{"formula": "Fe3As2O8", "sg": "P-1", "case": "+2% biaxial strain in the (001) plane, other dimensions held", "xc": "HISS", "net moment [μB per atom]": 0.92}